Calculated properties

formula; symmetry; system; theory; remark; result; observed
potassium iron phosphide KFeP; P4/nmm; P = 1.5 GPa; LDA; -; density of states within about 0.2 eV of the Fermi level 0.551 states/eV per atom; -
Mo3Pt5 intermetallic; Pmm2; +1.2% [100] uniaxial strain; SG4; -; density of states within about 0.2 eV of the Fermi level 0.886 states/eV per atom; -
AsBi3Se2Te4; Imm2; on the lattice of InBi3Se2Te4; GGA-PBEsol; -; density of states within about 0.2 eV of the Fermi level 0.610 states/eV per atom; -
InPSTe2; Imm2; P = 1 GPa; LDA; doubtful; density of states within about 0.2 eV of the Fermi level 0.396 states/eV per atom; -
Mg4RhPd2Ag intermetallic; R-3m; biaxially strained by +1.5% in the (11-20) plane; r²SCAN; -; "density of states within about 0.2 eV of the Fermi level 0.402 states/eV per atom; energy relative to the unstrained cell 3.555 meV/atom; mean in-plane stress, positive in tension 2.387 GPa"; -
Cu2Al3 intermetallic; I4/mmm; -; rMS-RPBEl; -; density of states within about 0.2 eV of the Fermi level 0.346 states/eV per atom; -
CdGeAs2; P-4m2; lattice fixed to that of ZnGeAs2; WC; -; density of states within about 0.2 eV of the Fermi level 0.116 states/eV per atom; -
Cd2SeTe; P4/nmm; +3% uniaxial strain along [100]; r²SCAN; -; "density of states within about 0.2 eV of the Fermi level 0.230 states/eV per atom; energy relative to the unstrained cell 4.047 meV/atom; uniaxial stress, positive in tension 1.771 GPa"; -
hcp Ni; -; [0001]–[1-100] shear strain: +2.25%; LAK; -; "density of states within about 0.2 eV of the Fermi level 1.000 states/eV per atom; mean Fermi velocity 3.763 10⁵ m/s; spin polarisation near the Fermi level -74.86 %; largest spin moment on one atom 0.777 μB"; unstrained Ni (fcc, Fm-3m): ordered moment = 0.6 μB (for Ni, 0 K, neutron diffraction)
CuCoSn4; I422; -; PBEsol+SOC; -; density of states within about 0.2 eV of the Fermi level 0.589 states/eV per atom; -
MgPd4Au4 intermetallic; I4/mmm; -; GGA-PBEsol; -; density of states within about 0.2 eV of the Fermi level 0.435 states/eV per atom; -
WSi4C5; R3m; -; vdW-DF2; -; density of states within about 0.2 eV of the Fermi level 0.181 states/eV per atom; -
alpha-TiCu4; -; biaxially strained by +3% in the (001) plane; BLYP; -; density of states within about 0.2 eV of the Fermi level 0.507 states/eV per atom; -
rock-salt TaC; -; -; HSE12; -; "density of states within about 0.2 eV of the Fermi level 0.236 states/eV per atom; mean Fermi velocity 12.70 10⁵ m/s"; -
Tl2PBi; I-42d; [001]–[110] shear strain: +4.5%; WC; -; density of states within about 0.2 eV of the Fermi level 0.155 states/eV per atom; -
magnesium palladium boride Mg2Pd6B; Fm-3m; +1.5% [110] uniaxial strain; r²SCAN; -; "density of states within about 0.2 eV of the Fermi level 0.289 states/eV per atom; energy relative to the unstrained cell 1.500 meV/atom; uniaxial stress, positive in tension 2.174 GPa"; -